Computed values

GGA-PBEsol run on ZrNbAlC (P-3m1) finished: ΔHf = -0.64 eV atom⁻¹
r²SCAN run on ordered Ba0.25Ca0.75Se (P63/mmc), neutral Ca_{i}, 48-atom cell finished: maximum host-atom displacement = 0.535 angstrom
r²SCAN+rVV10 run on Pb6SnPTe6 (P1), far pair (remark: doubtful: it includes the strain energy of another functional's geometry) finished: pairwise interaction energy ΔE_int (positive = repulsive) = 0.148 eV
WC run on KScTl2I6 (R3), Te_{I} (site 1 of 2), 1 in 18 finished: M_tot per cell = 1 μ_B, largest single-site spin moment (m_max) = 0.525 μ_B
r²SCAN run on Zr6Ti12O (R-3m), neutral Vac_{Zr}, 38-atom cell, from the pure elements finished: E_f = 2.46 eV
HSE run on cotunnite-type zirconium(IV) oxide finished: optical transition energy (median) = 9.428 eV
r²SCAN+D3(BJ) run on Sb6SSe3Te5 (P1), neutral Te_{i}, 30-atom cell, from the pure elements finished: E_f = 1.49 eV
HSE run on Rb2CaSn2Se4 (C2/m), (010)-oriented surface, 8.3 Å film finished: computed energy gap = 1.80 eV
HISS run on Hf2PdCu (P4/mmm), (110)-oriented surface, 6.9 Å film (remark: doubtful: it includes the strain energy of another functional's geometry) finished: γ_surf = 1.83 J/m^2
r²SCAN run on Ti5Ru3CoCu3 (P4mm), neutral Vac_{Ru} (site 2 of 3), 48-atom cell finished: electronic DOS in a window of about ±0.4 eV centered on the Fermi energy = 0.833 states/eV per atom, spin polarisation near the Fermi level = -6.20 %, M_tot per cell = 3.372 μ_B, largest single-site spin moment (m_max) = 1.635 μ_B
GGA-PBEsol run on ordered In0.375Ga0.625As (Fmm2), Sn_{As} (next to 4 Ga), 1 in 16 finished: substitution energy E_sub = 1.25 eV
GGA-PBEsol run on In3BiTe4 (I4/mmm), neutral Bi_{In} (site 2 of 2), 32-atom cell finished: electronic DOS in a window of about ±0.4 eV centered on the Fermi energy = 0.457 states/eV per atom
LDA run on cubic antiperovskite Ca3GeO, W_{Ca}, 1 in 24 (remark: doubtful) finished: largest single-site spin moment (m_max) = 1.227 μ_B
HSE12s run on TaW2Mo4 (Cm), (010)-oriented surface, 6.3 Å film finished: E_vac − EF = 3.99 eV
r²SCAN run on ordered Mg0.125Cd0.75Hg0.125Te (P1), neutral Vac_{Cd} (site 1 of 6), 32-atom cell finished: mean outward displacement of first-shell atoms from the defect site = -0.214 angstrom, maximum host-atom displacement = 0.269 angstrom
r²SCAN run on Ca2ScPd4Ge3 (P-4m2), neutral N interstitial, 30-atom cell finished: maximum host-atom displacement = 1.165 angstrom
GGA-PBEsol run on Ca2LaY (P4mm) finished: elastic stiffness c13 = 20.16 GPa, elastic stiffness c33 = 34.87 GPa, elastic stiffness c44 = 19.19 GPa, Poisson's ratio νH in the Hill approximation = 0.267, polycrystalline P-wave velocity = 3.496 km/s, isotropic aggregate VS = 1.970 km/s
MACE-MPA-0 (machine-learned potential) run on Y6C2PS3 (C2/m) finished: ΔHf = -1.52 eV atom⁻¹
HSE run on A15 Cr3Pt finished: electronic DOS in a window of about ±0.4 eV centered on the Fermi energy = 1.068 states/eV per atom
r²SCAN run on Ru2CoAl3 (P-3m1), (10-10)-oriented surface, 10.8 Å film finished: electronic DOS in a window of about ±0.2 eV centered on the Fermi energy = 0.683 states/eV per atom
PET-MAD-S 1.6 (machine-learned potential) run on ScHf2Cu9 (C2/m), Pd substituting for Cu (site 3 of 3), 1 in 27 finished: substitution energy E_sub = -0.76 eV
HSE03 run on V3WMo4 (P4/mmm) finished: electronic DOS in a window of about ±0.4 eV centered on the Fermi energy = 0.527 states/eV per atom
SevenNet-l3i5 (machine-learned potential) run on SrHfCu4Al2 (P-6m2), neutral Sr_{i}, 32-atom cell, from the pure elements finished: E_f = 1.69 eV
LDA run on Pt2CuAl6 (Immm), neutral Al-on-Cu antisite, 36-atom cell, from the pure elements (remark: doubtful: it includes the strain energy of another functional's geometry) finished: E_f = 0.63 eV
r²SCAN run on rutile titanium(IV) oxide (P42/mnm), Br_{O}, 6.25% Br finished: unit-cell edge length a = 4.835 angstrom, c-axis lattice parameter = 2.983 angstrom, mean distance between the dopant and its 3 nearest neighbours = 2.499 angstrom, relative change in volume per atom = 10.97 %
r²SCAN+SOC run on Ta3WSe8, neutral Ta vacancy (site 1 of 3) in a sheet, 36-atom cell, from the pure elements (remark: doubtful: it includes the strain energy of another functional's geometry) finished: E_f = 5.06 eV
r²SCAN-L run on Mg2Y2Cu (Ibam), (110)-oriented surface, 11.5 Å film (remark: doubtful: it includes the strain energy of another functional's geometry) finished: γ_surf = 0.94 J/m^2
r²SCAN+D3(BJ) run on NbOBr2 (niobium oxydibromide) (P-1), nanosheet, 2 layers finished: effective mass of electrons = 0.64 m_e
HSE run on BaMgS2 (Pnma), (001) surface, 20.7 Å film finished: computed Eg (direct) = 3.317 eV
LAK run on BaHfAs2O8 (P-3), Bi substituting for As, 1 in 6 (remark: doubtful: it includes the strain energy of another functional's geometry) finished: substitution energy E_sub = 4.03 eV
GGA-PBEsol run on NbVO5 (Pnma), In_{V}, 1 in 4 (remark: doubtful) finished: M_tot per cell = 1.986 μ_B
HSE run on Cs2AgBiCl6 (I4/m) (remark: doubtful: it includes the strain energy of another functional's geometry) finished: ΔHf = -1.44 eV atom⁻¹